An O atom (neighbours Ga at 1.82 Å (which has 4 O), Zn at 1.94 Å (4 O), In at 2.04 Å (4 O)) in a-InGaZnO$_{4}$ (low density, 4.75 g/cc) (defect-free, quenched sample 2) was studied in DFT (r2SCAN) (remark: not checked against measurements; a learned potential made the glass), where its initial-state O 1s core-level binding energy shift relative to the O average in the defect-free film equals -0.23 eV.